Simulation summary

Q: What does transition-state theory on HSE06-D3(BJ)//r2SCAN+rVV10 give for the reaction MoO2Cl2 → MoO2Cl* + Cl* at a full inhibitor layer of 3-hexyne (bound by hexyne + H* → C6H11*; 2.5 per nm²) on amorphous HfO2 with 6.7 OH/nm² (surface cell area 1.19 nm², p = 10 Pa) (remark: not checked against measurements; from a constrained structure, not a true saddle; one patch of a glass that a learned potential made; the product can fall back, so it assumes a further step that takes 1 s; the true top may be higher; with estimated vibrations)?
A: The log10 of the net rate per site in s⁻¹, ignoring competing reactions (250 °C) is -6.8, the log10 of the net rate per site in s⁻¹, ignoring competing reactions (400 °C) is -8.3 and the log10 of the net rate per site in s⁻¹, ignoring competing reactions (550 °C) is -9.3.